Calculated properties

compound	symmetry	system	method	average distance from each atom to its closest neighbor [Å]	z_max − z_min of the slab's atomic positions [Å]	minimum nearest-neighbour distance [Å]
CGeSi2	R3m	(11-20) surface plane, 8.4 Å film	GGA-PBEsol	2.018	8.272	1.830